Relaxed structures from a DFT study of these cases:
- an O vacancy with 2 Y in place of 2 Hf beside it near the interface of monoclinic HfO2(001) on amorphous SiO2
- an O vacancy near the interface of monoclinic HfO2(001) on amorphous SiO2

They can include metastable forms and reference structures, such as a clean host or a free molecule. Learned potentials proposed many of the starting structures, and made any amorphous part.

A periodic cell (Hf48O177Si39Y2, charge -3, net moment 1 μB), relaxed in r2SCAN:
266
Lattice="11.4649 0 0 0.1224 11.5557 0 0 0 26.6217" pbc="T T T"
O 10.536 1.796 0.11
O 0.518 4.123 0.086
O 2.865 8.642 0.087
O 7.919 8.824 0.097
O 3.467 11.302 0.089
O 1.172 6.731 0.187
O 6.112 4.183 0.281
O 2.737 2.266 0.434
O 9.603 5.293 0.532
O 0.564 9.303 0.51
O 7.438 0.248 0.6
Hf 5.674 11.409 0.719
O 5.402 7.009 0.796
Hf 3.481 6.77 0.994
Hf 9.975 9.012 0.982
Hf 7.721 4.481 1.234
Hf 0.814 2.23 1.322
Hf 9.14 0.781 1.391
Hf 4.712 3.183 1.388
Hf 0.104 5.577 1.592
Hf 2.406 10.092 1.564
O 3.581 4.866 1.726
Hf 6.801 7.97 1.683
O 1.173 0.269 1.753
O 8.248 2.671 1.763
O 5.862 9.723 1.885
O 10.613 7.358 1.986
O 5.456 1.436 2.349
O 10.116 10.661 2.376
O 7.725 6.15 2.455
O 0.889 3.858 2.574
O 3.305 8.357 2.562
O 10.631 1.731 2.703
O 8.596 8.655 2.712
O 6.263 4.006 2.805
O 1.714 6.306 2.774
O 3.869 10.965 2.768
O 3.501 2.831 3.209
O 10.309 5.122 3.234
O 8.111 0.536 3.261
O 1.252 9.735 3.27
O 5.894 7.581 3.505
Hf 0.231 0.061 3.626
Hf 7.149 2.282 3.674
Hf 2.597 4.619 3.701
Hf 9.491 6.967 3.714
Hf 4.844 9.352 3.759
Hf 3.972 1.047 4.046
Hf 10.88 3.313 4.136
Hf 1.775 7.946 4.128
Hf 8.679 10.3 4.089
Hf 6.315 5.675 4.174
O 4.318 5.383 4.449
O 6.661 10.026 4.445
O 1.98 0.71 4.458
O 8.849 3.03 4.476
O 11.231 7.564 4.537
O 5.876 1.311 5.023
O 10.558 10.565 5.024
O 1.337 3.612 5.106
O 8.222 5.926 5.101
O 3.655 8.245 5.151
O 11.173 1.473 5.318
O 6.604 3.779 5.366
O 2.06 6.067 5.39
O 8.956 8.383 5.361
O 4.392 10.718 5.35
O 3.612 2.04 5.909
O 10.507 4.358 5.93
O 1.371 8.96 5.922
O 8.288 11.289 5.909
O 5.954 6.574 6.038
Hf 1.605 1.71 6.301
Hf 8.492 4.033 6.333
Hf 10.854 8.615 6.34
Hf 6.295 10.943 6.303
Hf 3.923 6.34 6.37
Hf 9.922 0.397 6.706
Hf 5.342 2.736 6.72
Hf 0.77 5.036 6.784
Hf 7.708 7.325 6.785
Hf 3.113 9.647 6.757
O 8.977 2.216 7.104
O 4.381 4.52 7.12
O 6.714 9.098 7.071
O 2.168 11.434 7.064
O 11.322 6.84 7.191
O 6.221 1.028 7.645
O 10.906 10.262 7.625
O 1.666 3.331 7.712
O 8.583 5.63 7.734
O 4.005 7.929 7.752
O 0.112 1.263 7.925
O 4.801 10.499 7.929
O 7.036 3.608 7.965
O 2.452 5.894 8.022
O 9.358 8.172 8.016
O 8.829 0.049 8.491
O 4.313 2.427 8.545
O 2.03 9.287 8.509
O 11.141 4.685 8.583
O 6.656 7.001 8.65
Hf 7.944 1.856 8.915
Hf 5.672 8.782 8.936
Hf 1.091 11.102 8.916
Hf 3.341 4.199 8.977
Hf 10.243 6.508 9.058
Hf 4.729 0.586 9.297
Hf 0.192 2.874 9.382
Hf 7.113 5.18 9.422
Hf 9.395 9.816 9.381
Hf 2.498 7.534 9.452
O 2.748 0.215 9.669
O 7.383 9.474 9.69
O 9.676 2.354 9.835
O 5.095 4.905 9.854
O 0.543 7.074 9.879
O 6.625 0.8 10.247
O 11.293 10.056 10.18
O 2.106 3.153 10.287
O 8.932 5.498 10.361
O 4.455 7.712 10.392
O 0.537 1.016 10.516
O 7.269 3.269 10.492
O 5.14 10.218 10.504
O 2.839 5.603 10.637
O 9.698 7.935 10.736
O 4.358 1.576 11.096
O 2.138 8.806 11.093
O 8.921 10.85 11.099
O 11.367 3.913 11.189
Hf 2.339 1.212 11.525
O 6.721 6.083 11.546
Y 9.215 3.66 11.643
Hf 4.734 5.912 11.632
Hf 7.049 10.419 11.59
Hf 0.123 8.29 11.699
Hf 6.197 2.147 11.828
Hf 3.862 9.463 11.889
Y 10.58 0.055 11.957
Hf 1.573 4.604 12.035
O 2.991 11.113 12.342
Hf 8.45 7.022 12.355
O 7.457 8.703 12.355
O 5.05 3.83 12.513
O 1.479 6.865 12.576
O 2.568 2.907 12.837
O 11.116 9.767 12.794
O 7.193 0.57 12.895
O 4.019 7.735 13.022
O 7.635 2.921 13.108
O 5.418 10.457 13.119
O 9.241 5.068 13.227
O 10.514 7.102 13.169
O 0.797 0.81 13.26
O 3.327 5.411 13.306
Si 4.022 3.076 13.537
O 4.775 1.565 13.642
O 0.418 4.761 13.636
Si 2.73 6.899 13.588
Si 8.401 1.552 13.677
Si 10.573 5.632 13.949
Si 5.04 0.018 14.255
O 1.661 9.919 14.344
O 8.107 7.066 14.381
Si 0.897 11.388 14.52
O 3.863 3.493 15.056
O 2.288 7.437 15.068
O 3.928 11.047 15.132
O 10.834 11.113 15.073
O 8.177 1.647 15.347
O 6.125 0.192 15.436
Si 1.612 8.835 15.546
O 10.495 5.489 15.581
O 8.946 9.249 15.635
O 1.544 0.445 15.845
Si 8.249 7.769 15.782
O 11.518 8.699 15.95
Si 10.379 9.87 16.009
Si 6.869 1.359 16.251
O 6.78 7.898 16.442
Si 2.921 11.108 16.367
O 5.946 2.699 16.477
Si 4.567 3.55 16.485
O 2.449 9.582 16.745
O 4.751 5.131 16.784
O 9.06 7.003 17.008
Si 10.285 5.96 17.096
O 3.479 2.956 17.522
O 10.315 10.432 17.519
O 0.168 6.681 17.643
O 3.453 0.283 17.651
O 4.574 7.691 17.667
O 7.161 0.785 17.751
Si 6.074 8.322 17.802
Si 4.203 6.13 17.93
O 6.266 9.909 17.925
O 10.04 4.782 18.245
O 2.624 5.985 18.151
Si 3.085 1.672 18.4
O 1.51 1.668 18.745
Si 7.016 11.083 18.745
Si 1.232 6.431 18.815
Si 10.077 10.619 19.084
O 6.648 7.696 19.204
O 4.984 5.645 19.262
O 8.47 10.666 19.368
O 10.705 0.415 19.556
O 4.002 1.762 19.717
Si 10.725 4.447 19.704
O 1.432 7.779 19.665
O 0.662 5.261 19.779
Si 0.382 1.501 19.895
O 10.78 9.397 19.901
O 5.96 11.378 19.938
O 11.049 2.894 19.978
Si 6.137 6.43 20.066
O 7.384 5.458 20.337
Si 0.764 8.972 20.502
O 1.818 10.214 20.466
Si 4.835 0.813 20.717
O 9.798 4.89 20.96
O 1.18 1.07 21.265
O 5.865 1.739 21.532
O 5.45 6.83 21.488
O 3.68 0.043 21.593
Si 8.328 5.039 21.582
Si 2.196 11.299 21.628
O 5.217 4.208 21.981
O 0.574 8.518 22.046
O 7.751 3.623 22.182
Si 6.247 3.027 22.405
Si 5.014 5.707 22.576
O 8.281 6.228 22.702
O 1.72 10.633 23.042
O 3.523 5.843 23.107
Si 0.74 9.36 23.423
O 6.052 2.503 23.925
O 5.99 5.827 23.856
O 10.752 9.832 23.915
Si 7.37 6.623 24.01
O 7.074 8.181 24.25
O 10.105 0.717 24.339
O 11.34 2.933 24.45
O 1.665 4.761 24.372
O 8.259 10.406 24.479
O 3.546 1.391 24.572
Si 3.191 5.195 24.577
O 1.32 8.42 24.593
O 10.639 5.424 24.751
Si 9.784 10.777 24.793
Si 4.782 2.426 24.915
O 4.086 3.875 24.885
Si 0.322 4.345 25.104
Si 11.145 1.553 25.232
O 8.112 6.031 25.319
Si 7.248 9.427 25.306
O 1.139 0.849 25.532
O 3.473 6.229 25.719
O 5.916 10.207 25.71
Si 9.664 6.196 25.783
Si 2.727 1.029 25.942
O 10.131 7.705 25.977
Si 1.364 8.219 26.2
O 5.213 1.843 26.374
O 9.958 10.744 26.401

A periodic cell (Hf48O177Si39Y2, charge -2), relaxed in r2SCAN:
266
Lattice="11.4649 0 0 0.1224 11.5557 0 0 0 26.6217" pbc="T T T"
O 0.524 4.074 0.042
O 10.49 1.826 0.092
O 2.866 8.635 0.088
O 7.926 8.837 0.106
O 3.444 11.311 0.072
O 1.149 6.724 0.179
O 6.152 4.161 0.283
O 2.764 2.288 0.496
O 9.64 5.288 0.515
O 0.574 9.307 0.506
O 7.438 0.238 0.619
Hf 5.659 11.4 0.724
O 5.435 7.008 0.753
Hf 3.526 6.774 0.973
Hf 9.984 9.011 0.982
Hf 0.772 2.222 1.222
Hf 7.756 4.479 1.234
Hf 9.112 0.776 1.403
Hf 4.733 3.19 1.395
Hf 0.13 5.574 1.585
Hf 2.404 10.092 1.554
O 3.607 4.881 1.728
Hf 6.815 7.968 1.68
O 1.19 0.306 1.758
O 8.309 2.675 1.784
O 5.858 9.713 1.879
O 10.623 7.344 1.979
O 5.475 1.431 2.352
O 7.744 6.151 2.445
O 10.129 10.675 2.383
O 0.915 3.76 2.533
O 3.293 8.348 2.556
O 10.809 1.733 2.724
O 8.611 8.655 2.709
O 3.874 10.964 2.747
O 6.293 4.002 2.803
O 1.694 6.268 2.787
O 3.554 2.847 3.226
O 10.335 5.109 3.217
O 8.145 0.55 3.274
O 1.255 9.733 3.264
O 5.891 7.571 3.489
Hf 7.146 2.286 3.694
Hf 2.615 4.609 3.704
Hf 9.495 6.965 3.715
Hf 0.334 11.554 3.661
Hf 4.839 9.344 3.754
Hf 3.974 1.044 4.041
Hf 1.778 7.923 4.138
Hf 8.667 10.289 4.104
Hf 10.864 3.339 4.161
Hf 6.321 5.673 4.177
O 1.941 0.773 4.39
O 4.323 5.379 4.446
O 6.654 10.024 4.434
O 8.859 3.029 4.477
O 11.232 7.554 4.534
O 5.874 1.305 5.02
O 10.555 10.543 5.028
O 1.32 3.623 5.087
O 8.229 5.919 5.092
O 3.657 8.242 5.146
O 11.156 1.458 5.317
O 4.377 10.722 5.33
O 6.607 3.768 5.362
O 2.068 6.067 5.388
O 8.955 8.378 5.352
O 3.601 2.021 5.902
O 10.501 4.364 5.936
O 1.367 8.952 5.909
O 8.282 11.274 5.913
O 5.958 6.564 6.032
Hf 1.591 1.71 6.302
Hf 6.282 10.939 6.308
Hf 8.482 4.032 6.352
Hf 3.927 6.335 6.38
Hf 10.85 8.606 6.35
Hf 9.91 0.396 6.727
Hf 5.332 2.729 6.728
Hf 0.774 5.04 6.799
Hf 7.705 7.324 6.794
Hf 3.108 9.642 6.76
O 2.146 11.427 7.027
O 8.968 2.214 7.104
O 4.376 4.512 7.113
O 6.704 9.092 7.059
O 11.326 6.839 7.193
O 6.215 1.02 7.642
O 10.899 10.255 7.623
O 1.66 3.322 7.698
O 8.579 5.625 7.735
O 4.002 7.922 7.749
O 0.105 1.258 7.922
O 4.79 10.495 7.916
O 7.026 3.604 7.966
O 2.449 5.885 8.021
O 9.354 8.166 8.009
O 8.828 0.05 8.498
O 4.309 2.424 8.54
O 2.028 9.285 8.502
O 11.142 4.684 8.581
O 6.654 6.999 8.646
Hf 7.934 1.856 8.928
Hf 5.665 8.778 8.939
Hf 1.082 11.098 8.918
Hf 3.339 4.194 8.987
Hf 10.236 6.505 9.068
Hf 4.72 0.582 9.302
Hf 0.183 2.87 9.39
Hf 7.105 5.179 9.44
Hf 9.391 9.809 9.392
Hf 2.494 7.53 9.462
O 2.737 0.223 9.648
O 7.375 9.481 9.677
O 9.667 2.358 9.831
O 5.088 4.901 9.854
O 0.54 7.066 9.878
O 6.62 0.8 10.247
O 11.293 10.054 10.178
O 2.1 3.151 10.279
O 8.932 5.493 10.362
O 4.454 7.711 10.388
O 0.527 1.014 10.515
O 7.264 3.267 10.496
O 5.13 10.218 10.496
O 2.836 5.602 10.641
O 9.692 7.936 10.725
O 4.349 1.574 11.089
O 2.137 8.793 11.092
O 8.917 10.843 11.101
O 11.362 3.907 11.186
Hf 2.329 1.212 11.528
O 6.716 6.072 11.537
Hf 4.726 5.905 11.644
Hf 7.041 10.421 11.589
Y 9.211 3.655 11.657
Hf 0.119 8.281 11.704
Hf 6.188 2.145 11.837
Hf 3.865 9.454 11.891
Y 10.575 0.048 11.973
Hf 1.563 4.604 12.046
O 7.431 8.695 12.335
O 2.98 11.101 12.316
Hf 8.44 7.021 12.364
O 5.041 3.831 12.513
O 1.473 6.856 12.583
O 2.562 2.906 12.835
O 11.104 9.754 12.793
O 7.188 0.566 12.893
O 4.018 7.716 13.014
O 7.625 2.916 13.112
O 5.408 10.459 13.114
O 9.22 5.068 13.235
O 10.505 7.091 13.155
O 0.804 0.809 13.255
O 3.316 5.401 13.315
Si 4.013 3.077 13.543
O 4.768 1.564 13.634
O 0.396 4.75 13.631
Si 2.725 6.893 13.596
Si 8.395 1.548 13.683
Si 10.557 5.629 13.953
Si 5.036 0.019 14.257
O 1.66 9.925 14.341
O 8.108 7.087 14.379
Si 0.904 11.397 14.525
O 3.857 3.485 15.063
O 2.287 7.445 15.068
O 3.924 11.047 15.129
O 10.836 11.123 15.064
O 8.176 1.641 15.349
O 6.123 0.194 15.434
Si 1.61 8.843 15.547
O 10.492 5.5 15.583
O 8.944 9.266 15.634
O 1.549 0.453 15.848
Si 8.248 7.786 15.785
O 11.513 8.708 15.944
Si 10.379 9.883 16.008
Si 6.867 1.357 16.256
O 6.778 7.909 16.438
Si 2.924 11.112 16.371
O 5.947 2.7 16.474
Si 4.568 3.55 16.491
O 2.446 9.588 16.745
O 4.753 5.131 16.784
O 9.061 7.018 17.006
Si 10.284 5.973 17.099
O 3.484 2.959 17.533
O 10.322 10.45 17.517
O 0.168 6.693 17.643
O 3.461 0.286 17.651
O 4.574 7.691 17.667
O 7.154 0.784 17.755
Si 6.072 8.324 17.802
Si 4.202 6.13 17.93
O 6.261 9.911 17.932
O 2.622 5.987 18.144
O 10.039 4.794 18.247
Si 3.09 1.673 18.407
O 1.516 1.663 18.753
Si 1.235 6.438 18.812
Si 7.015 11.082 18.75
Si 10.079 10.626 19.083
O 6.653 7.692 19.199
O 4.98 5.646 19.266
O 8.473 10.666 19.366
O 10.705 0.419 19.566
O 4.005 1.758 19.726
Si 10.729 4.455 19.702
O 1.442 7.786 19.665
O 0.663 5.272 19.78
Si 0.383 1.506 19.899
O 10.785 9.402 19.895
O 5.963 11.374 19.949
O 11.053 2.902 19.974
Si 6.139 6.429 20.062
O 7.383 5.452 20.34
Si 0.767 8.977 20.496
O 1.821 10.22 20.479
Si 4.836 0.808 20.725
O 9.804 4.893 20.963
O 1.176 1.079 21.276
O 5.867 1.732 21.546
O 5.46 6.829 21.491
O 3.679 0.048 21.611
Si 8.333 5.038 21.578
Si 2.193 11.309 21.636
O 5.225 4.203 21.995
O 0.575 8.522 22.044
O 7.761 3.621 22.186
Si 6.259 3.023 22.405
Si 5.024 5.707 22.575
O 8.284 6.224 22.705
O 3.53 5.836 23.107
O 1.707 10.648 23.058
Si 0.744 9.356 23.418
O 6.069 2.501 23.933
O 5.99 5.833 23.866
O 10.756 9.811 23.937
Si 7.376 6.619 24.01
O 10.111 0.696 24.319
O 1.689 4.685 24.348
O 7.08 8.178 24.264
O 11.233 2.973 24.404
O 8.259 10.411 24.492
O 3.533 1.432 24.581
Si 3.198 5.182 24.567
O 1.33 8.415 24.59
O 10.685 5.486 24.742
Si 9.788 10.761 24.799
Si 4.802 2.438 24.917
O 4.121 3.893 24.923
Si 0.316 4.351 25.06
Si 11.087 1.598 25.197
O 8.129 6.03 25.32
Si 7.249 9.425 25.31
O 1.122 1.041 25.634
O 3.431 6.23 25.711
O 5.919 10.21 25.721
Si 9.679 6.213 25.776
Si 2.752 1.082 25.967
O 10.127 7.726 25.982
Si 1.367 8.213 26.192
O 5.207 1.831 26.379
O 9.964 10.758 26.411

A periodic cell (Hf48O177Si39Y2), relaxed in r2SCAN:
266
Lattice="11.4649 0 0 0.1224 11.5557 0 0 0 26.6217" pbc="T T T"
O 10.558 1.755 0.131
O 0.57 4.004 0.06
O 1.184 6.673 0.142
O 2.942 8.547 0.085
O 8.003 8.773 0.117
O 3.515 11.251 0.088
O 6.303 4.085 0.321
O 2.877 2.23 0.527
O 9.704 5.251 0.481
O 0.669 9.262 0.507
O 7.522 0.167 0.687
O 5.524 6.949 0.781
Hf 5.741 11.335 0.771
Hf 3.615 6.709 1.002
Hf 10.084 8.943 0.983
Hf 0.871 2.158 1.223
Hf 7.903 4.398 1.274
Hf 9.215 0.689 1.433
Hf 4.868 3.119 1.394
Hf 2.515 10.027 1.545
Hf 0.235 5.519 1.56
Hf 6.934 7.885 1.682
O 1.302 0.24 1.776
O 8.437 2.594 1.843
O 3.76 4.807 1.762
O 6.003 9.635 1.921
O 10.735 7.277 1.986
O 5.614 1.383 2.391
O 10.26 10.604 2.428
O 1.049 3.709 2.532
O 7.873 6.084 2.473
O 3.431 8.31 2.569
O 10.94 1.67 2.748
O 1.845 6.223 2.739
O 8.733 8.59 2.727
O 4.027 10.915 2.738
O 6.437 3.936 2.854
O 10.444 5.032 3.2
O 8.283 0.474 3.336
O 3.698 2.779 3.257
O 1.395 9.673 3.282
O 6.032 7.499 3.521
Hf 7.297 2.217 3.726
Hf 2.765 4.545 3.675
Hf 9.631 6.896 3.712
Hf 0.477 11.491 3.666
Hf 4.996 9.279 3.752
Hf 4.135 0.98 4.05
Hf 11.007 3.278 4.145
Hf 1.927 7.859 4.122
Hf 8.828 10.207 4.123
Hf 6.475 5.604 4.188
O 2.102 0.714 4.397
O 9.009 2.952 4.522
O 4.477 5.307 4.466
O 11.38 7.5 4.527
O 6.816 9.955 4.473
O 6.042 1.22 5.082
O 1.468 3.548 5.079
O 8.38 5.844 5.118
O 10.719 10.466 5.073
O 3.815 8.158 5.151
O 11.306 1.387 5.33
O 6.775 3.689 5.434
O 2.216 5.999 5.358
O 9.106 8.304 5.365
O 4.539 10.646 5.352
O 3.782 1.942 5.948
O 10.654 4.312 5.919
O 1.542 8.874 5.925
O 8.461 11.177 5.989
O 6.12 6.486 6.072
Hf 1.762 1.657 6.277
Hf 11.017 8.543 6.333
Hf 6.463 10.858 6.321
Hf 8.656 3.962 6.376
Hf 4.093 6.264 6.352
Hf 10.089 0.338 6.742
Hf 0.938 4.976 6.746
Hf 3.295 9.562 6.733
Hf 5.518 2.64 6.766
Hf 7.865 7.258 6.79
O 2.305 11.345 7.009
O 4.566 4.428 7.117
O 6.851 9.002 7.081
O 9.158 2.149 7.156
O 11.465 6.762 7.157
O 6.455 0.927 7.733
O 1.831 3.275 7.673
O 11.096 10.192 7.684
O 8.744 5.569 7.759
O 4.209 7.865 7.75
O 0.301 1.199 7.911
O 2.639 5.821 7.979
O 9.531 8.136 8.003
O 4.995 10.43 7.974
O 7.233 3.524 8.089
O 11.263 4.603 8.511
O 2.235 9.235 8.494
O 9.101 0.034 8.613
O 4.556 2.35 8.619
O 6.896 6.972 8.728
Hf 1.311 11.037 8.852
Hf 8.18 1.821 9.004
Hf 3.563 4.152 8.953
Hf 10.342 6.393 9.004
Hf 5.884 8.71 8.984
Hf 5.059 0.481 9.309
Hf 0.346 2.842 9.312
Hf 2.726 7.455 9.384
Hf 9.636 9.742 9.384
O 3.025 0.224 9.534
Hf 7.291 5.116 9.534
O 7.598 9.597 9.632
O 0.71 6.925 9.779
O 9.865 2.373 9.879
O 5.257 4.845 9.878
O 2.279 3.103 10.211
O 0.115 9.876 10.223
O 4.637 7.65 10.34
O 6.936 0.772 10.45
O 9.116 5.446 10.444
O 0.729 0.973 10.467
O 3.006 5.527 10.624
O 7.512 3.272 10.732
O 9.819 7.891 10.652
O 5.324 10.218 10.669
O 2.297 8.63 11.01
O 4.648 1.468 11.145
O 0.106 3.907 11.089
Hf 2.647 1.305 11.239
O 9.34 10.678 11.334
O 6.807 5.977 11.531
Hf 0.273 7.986 11.488
Hf 4.808 5.965 11.645
Hf 7.389 10.34 11.599
Hf 6.39 2.191 11.926
Y 9.637 3.346 11.917
Hf 3.826 9.6 11.918
Y 11.402 11.216 11.975
Hf 1.686 4.568 12.061
O 2.488 11.118 12.113
O 7.434 8.541 12.174
Hf 8.503 6.876 12.284
O 1.512 6.636 12.418
O 5.217 3.872 12.579
O 2.74 2.865 12.774
O 4.012 7.779 12.896
O 10.532 6.954 13.024
O 0.59 9.219 12.993
O 8.085 2.067 13.177
O 10.772 1.728 13.327
O 9.171 4.945 13.276
O 3.375 5.504 13.382
O 7.388 11.304 13.443
Si 2.685 7.014 13.504
O 4.705 10.551 13.521
Si 4.136 3.141 13.578
O 0.342 4.613 13.567
O 5.014 1.69 13.694
Si 10.549 5.555 13.928
O 0.553 11.155 14.078
Si 8.068 0.846 14.267
O 8.054 7.115 14.284
Si 4.468 0.279 14.454
Si 11.115 0.872 14.623
O 1.954 7.941 14.623
Si 0.975 9.382 14.613
O 2.941 0.715 14.792
O 9.559 0.098 14.965
O 3.826 3.533 15.072
O 10.976 9.197 15.379
O 10.502 5.584 15.546
O 7.55 1.437 15.66
Si 7.957 7.773 15.713
O 8.394 9.383 15.689
O 1.889 10.143 15.787
O 5.277 0.254 15.859
O 0.55 1.164 15.937
Si 9.786 10.105 15.932
Si 1.938 0.186 15.956
O 6.481 7.772 16.369
Si 6.25 1.305 16.622
Si 4.282 3.66 16.6
O 5.623 2.78 16.809
O 4.505 5.233 16.832
O 8.859 7.051 16.876
Si 10.128 6.074 17.033
O 2.663 0.445 17.366
O 10.024 10.614 17.427
O 3.098 3.084 17.53
O 11.347 6.949 17.643
O 4.312 7.786 17.681
Si 5.862 8.273 17.765
O 6.162 9.837 17.942
O 2.324 6.093 17.997
Si 3.909 6.238 17.953
O 6.702 0.765 18.061
O 9.902 4.847 18.117
Si 2.752 1.728 18.339
Si 0.996 6.581 18.75
Si 6.773 10.952 18.933
O 1.304 1.884 18.982
O 6.452 7.602 19.132
Si 9.886 10.697 19.057
O 4.6 5.747 19.334
O 3.938 1.482 19.388
O 8.3 10.642 19.416
O 10.481 0.509 19.511
Si 10.53 4.545 19.615
O 1.317 7.885 19.63
O 0.46 5.366 19.677
O 10.669 9.478 19.788
Si 0.096 1.611 20.003
O 10.746 2.997 20.012
Si 5.889 6.404 20.056
O 5.727 11.112 20.162
O 7.095 5.364 20.262
Si 0.631 9.068 20.466
O 1.639 10.344 20.474
Si 4.636 0.766 20.655
O 9.586 5.073 20.806
O 5.668 1.809 21.321
O 0.812 1.117 21.396
Si 8.133 5.038 21.462
O 5.353 6.843 21.529
O 3.408 0.267 21.611
Si 1.953 11.413 21.669
O 0.458 8.577 22.006
O 7.672 3.574 22.054
O 5.157 4.223 22.052
Si 6.168 2.983 22.297
Si 4.977 5.726 22.64
O 8.126 6.211 22.595
O 1.58 10.675 23.082
O 3.491 5.815 23.197
Si 0.69 9.329 23.424
O 6.059 2.342 23.792
O 5.95 5.871 23.925
Si 7.37 6.608 23.984
O 10.704 9.697 24.002
O 10.189 0.618 24.35
O 7.132 8.172 24.267
O 11.213 2.919 24.434
O 1.78 4.471 24.399
O 3.587 1.356 24.595
Si 3.255 5.057 24.62
O 1.37 8.401 24.565
O 8.261 10.432 24.564
O 10.805 5.463 24.734
Si 9.804 10.716 24.848
Si 4.882 2.333 24.887
O 4.253 3.812 24.936
Si 0.366 4.273 25.071
Si 11.137 1.542 25.228
O 8.226 5.999 25.217
Si 7.291 9.383 25.343
O 1.192 1.04 25.685
Si 9.752 6.175 25.735
O 3.467 6.077 25.794
O 5.954 10.136 25.791
Si 2.831 1.029 25.991
O 10.199 7.682 25.993
Si 1.437 8.161 26.167
O 5.32 1.756 26.36
O 10.018 10.709 26.46
